Calculated properties

orthorhombic Mg2TiO4 (Imma, orthorhombic), -0.8% isotropic strain within the (010) plane by r2SCAN0 → calculated smallest direct gap 6.227 eV
Cd4PbTe5 (R-3m) by DFT-r2SCAN (remark: doubtful) → density of states within about 0.2 eV of the Fermi level 0.235 states/eV per atom
tetragonal Ag12CuIn3 (P4/mmm, tetragonal), -1.2% axial strain in the [110] direction by PET-OMAD-S (machine-learned potential) → energy relative to the unstrained cell 0.679 meV/atom, uniaxial stress, positive in tension -1.058 GPa
monoclinic ordered In0.2Ga0.8P0.8Sb0.2 (Cm, monoclinic) by DFT-r2SCAN → density 4.651 g/cm³, mean distance to the nearest neighbour 2.401 Å, lattice constant a 13.32 Å, lattice constant b 4.009 Å, lattice constant c 9.837 Å, β of the conventional cell 119.6 °
A15 Mo3Si (Pm-3n, cubic), +3% isotropic strain within the (001) plane by DFT-PBEsol → density of states within about 0.2 eV of the Fermi level 0.526 states/eV per atom, energy relative to the unstrained cell 41.33 meV/atom, mean in-plane stress, positive in tension 14.68 GPa
monoclinic Cr2Ir2CoNi (Pm, monoclinic) by DFT (LDA) → density of states within about 0.2 eV of the Fermi level 0.975 states/eV per atom
cubic Mo4GaTe4Se4 (F-43m, cubic), -1.5% isotropic strain within the (001) plane by DFT-HSE06 → calculated band gap 0.0 eV
orthorhombic CBr2S4 (Pna21, orthorhombic) by DFT-r2SCAN → calculated band gap 2.0 eV
tetragonal Zr2GePTe2 (P-4m2, tetragonal) by HSE06+D3(BJ) (remark: doubtful: it includes the strain energy of another functional's geometry) → formation energy -1.1 eV/atom
hexagonal ordered Nb2In0.5Ga0.5C (P-6m2, hexagonal) by DFT-r2SCAN → lattice constant a 3.160 Å, lattice constant c 14.00 Å, density 7.959 g/cm³, mean distance to the nearest neighbour 2.372 Å, shortest distance from Ga to its first shell of neighbours 2.827 Å, longest distance from Ga to its first shell of neighbours 3.160 Å
triclinic MgBeSnPbAs4 (P1, triclinic) by SCAN0 → calculated band gap 1.2 eV
tetragonal Sr2Pt4Si3 (I-4m2, tetragonal), -3% isotropic strain within the (100) plane by DFT-PBEsol → volume 19 Å³/atom
monoclinic Ag9Cu (C2/m, monoclinic), under 4 GPa pressure by DFT-r2SCAN → volume 16 Å³/atom
rhombohedral CdGa4P4S (R3m, rhombohedral) by DFT-r2SCAN → hole mass (harmonic mean over directions) 0.263 m_e
orthorhombic WNiCu (Cmmm, orthorhombic) by DFT-r2SCAN → formation energy 0.3 eV/atom
monoclinic Na2SnSeTe (P21/m, monoclinic) by PET-OMat-S (machine-learned potential) → volume 34 Å³/atom
Ti8CoPd3 (P4/mmm), +2% biaxial strain in the (110) plane by DFT-PBEsol → volume 15 Å³/atom
trigonal W3Co4Ag (P3m1, trigonal) by DFT (LDA) → density of states within about 0.2 eV of the Fermi level 1.072 states/eV per atom, spin polarisation near the Fermi level -29.73 %, largest spin moment on one atom 1.572 μB
monoclinic LaYbH2O4 (Pm, monoclinic), -1.6% isotropic strain within the (100) plane by DFT-r2SCAN (remark: 4f levels left out) → median energy of the optical transitions 10.37 eV, energy relative to the unstrained cell 3.756 meV/atom, mean in-plane stress, positive in tension -3.054 GPa
rhombohedral Tl3WO3F3 (R3, rhombohedral), under 4 GPa pressure by DFT-PBEsol → calculated smallest direct gap 2.975 eV
Sc3RuGa3Ge2 (P-62m) by MACE-MPA-0 (machine-learned potential) → lowest optical phonon at the zone centre (negative if imaginary) 99.19 cm⁻¹
tetragonal C3H9In (P42/n, tetragonal), under 4.5 GPa pressure by rVV10 (remark: doubtful) → mean electron effective mass 0.90 m_e
tetragonal La3Cu (P4/mmm, tetragonal) by PET-OMat-S (machine-learned potential) → lowest optical phonon at the zone centre (negative if imaginary) 56.19 cm⁻¹
trigonal CrIrGa (P3m1, trigonal) by DFT-PBEsol (remark: doubtful) → net magnetic moment 0.0 μB/atom